{"compound": "orthorhombic Zr3ScN", "space_group": "Cmcm", "method": "optB88-vdW", "density of states within about 0.2 eV of the Fermi level [states/eV per atom]": 0.661}
{"compound": "monoclinic InBNSb", "space_group": "Cm", "method": "r²SCAN+rVV10", "density of states within about 0.2 eV of the Fermi level [states/eV per atom]": 0.320, "mean Fermi velocity [10⁵ m/s]": 7.046}
{"compound": "monoclinic Pd2Au3Cu2Si3", "space_group": "P2/m", "method": "GGA-PBEsol", "density of states within about 0.2 eV of the Fermi level [states/eV per atom]": 0.318}
{"compound": "tetragonal Mn2Fe3PdNi4", "space_group": "P4mm", "method": "r²SCAN", "density of states within about 0.2 eV of the Fermi level [states/eV per atom]": 0.648, "spin polarisation near the Fermi level [%]": -56.55, "largest spin moment on one atom [μB]": 3.829}
{"compound": "monoclinic In3GaN3As", "space_group": "Pm", "system": "-1.2% [100] uniaxial strain", "method": "DFT-LDA", "density of states within about 0.2 eV of the Fermi level [states/eV per atom]": 0.115, "energy relative to the unstrained cell [meV/atom]": 1.373, "uniaxial stress, positive in tension [GPa]": -2.174}
{"compound": "tetragonal Pb2ZrNbO6", "space_group": "I4mm", "method": "vdW-DF-cx", "density of states within about 0.2 eV of the Fermi level [states/eV per atom]": 0.370}
{"compound": "tetragonal PrNi2B2C", "space_group": "I4/mmm", "system": "+2.4% biaxial strain parallel to (110)", "method": "GGA-PBE", "remark": "doubtful: the cells may be in different spin or electronic states, so their differences needn't come from the stated change", "density of states within about 0.2 eV of the Fermi level [states/eV per atom]": 1.454, "spin polarisation near the Fermi level [%]": 67.60, "largest spin moment on one atom [μB]": 1.774}
{"compound": "hexagonal NbWS4", "space_group": "P-6m2", "system": "+1% biaxial strain parallel to (0001)", "method": "GGA-PBE", "density of states within about 0.2 eV of the Fermi level [states/eV per atom]": 0.433}
{"compound": "rhombohedral ZrVWC2", "space_group": "R3m", "system": "+1.2% biaxial strain parallel to (0001)", "method": "GGA-PBEsol", "remark": "doubtful: the k-mesh, or the interpolation on it, may be too coarse", "density of states within about 0.2 eV of the Fermi level [states/eV per atom]": 0.322}
{"compound": "orthorhombic PbGe9", "space_group": "Imm2", "method": "GGA-PBEsol", "density of states within about 0.2 eV of the Fermi level [states/eV per atom]": 0.066}
{"compound": "orthorhombic Ag4In2SnSb", "space_group": "Pmm2", "system": "at 6 GPa", "method": "GGA-PBEsol", "density of states within about 0.2 eV of the Fermi level [states/eV per atom]": 0.381}
{"compound": "hexagonal AlP", "space_group": "P-6m2", "system": "at 2 GPa", "method": "LDA (VWN)", "density of states within about 0.2 eV of the Fermi level [states/eV per atom]": 0.328, "mean Fermi velocity [10⁵ m/s]": 11.09}
{"compound": "monoclinic Ti2P2As3I3", "space_group": "Cm", "system": "-3% [010] uniaxial strain", "method": "PBE+D3(BJ)", "density of states within about 0.2 eV of the Fermi level [states/eV per atom]": 0.391, "energy relative to the unstrained cell [meV/atom]": 4.637, "uniaxial stress, positive in tension [GPa]": -2.125}
{"compound": "monoclinic ordered Ga0.5In0.5Sb", "space_group": "Cm", "method": "r²SCAN", "density of states within about 0.2 eV of the Fermi level [states/eV per atom]": 0.412}
{"compound": "tetragonal Mn3BN3", "space_group": "P4/mmm", "method": "rVV10", "density of states within about 0.2 eV of the Fermi level [states/eV per atom]": 0.640, "spin polarisation near the Fermi level [%]": 4.40, "largest spin moment on one atom [μB]": 2.840}
{"compound": "orthorhombic Au2PbP2", "space_group": "Cmcm", "method": "GGA-PBEsol", "density of states within about 0.2 eV of the Fermi level [states/eV per atom]": 0.325}
{"compound": "α-NbPd3", "system": "under biaxial strain of +1.6% in the (100) plane, other dimensions fixed", "method": "vdW-DF-C09", "density of states within about 0.2 eV of the Fermi level [states/eV per atom]": 0.507, "mean Fermi velocity [10⁵ m/s]": 4.416}
{"compound": "cubic LiCdPtSn", "space_group": "F-43m", "method": "GGA-PBEsol", "density of states within about 0.2 eV of the Fermi level [states/eV per atom]": 0.250, "mean Fermi velocity [10⁵ m/s]": 10.26, "shear modulus (Hill average) [GPa]": 30.01, "Young's modulus (Hill average) [GPa]": 81.85, "elastic constant C11 [GPa]": 115.0, "elastic constant C12 [GPa]": 92.41}
{"compound": "Au4PbSiSb4", "space_group": "Amm2", "method": "r²SCAN+rVV10", "remark": "doubtful", "density of states within about 0.2 eV of the Fermi level [states/eV per atom]": 0.473}
{"compound": "MoSn2Te6", "space_group": "C2/m", "method": "LDA (VWN)", "density of states within about 0.2 eV of the Fermi level [states/eV per atom]": 0.625}
{"compound": "orthorhombic TaTi3Si4", "space_group": "Pmmm", "method": "GGA-PBEsol", "density of states within about 0.2 eV of the Fermi level [states/eV per atom]": 0.571}
{"compound": "cubic Sn", "space_group": "I-43d", "method": "optB88-vdW", "density of states within about 0.2 eV of the Fermi level [states/eV per atom]": 0.607}
{"compound": "tetragonal CdInTeSe", "space_group": "P4/mmm", "system": "+3% [110] uniaxial strain", "method": "GGA-PBE", "density of states within about 0.2 eV of the Fermi level [states/eV per atom]": 0.229, "mean Fermi velocity [10⁵ m/s]": 11.13}
{"compound": "L12 VRh3", "method": "GGA-PBEsol", "density of states within about 0.2 eV of the Fermi level [states/eV per atom]": 0.585, "mean Fermi velocity [10⁵ m/s]": 4.916, "shear modulus (Hill average) [GPa]": 176.9, "Young's modulus (Hill average) [GPa]": 440.4, "elastic constant C11 [GPa]": 457.2, "elastic constant C12 [GPa]": 202.8}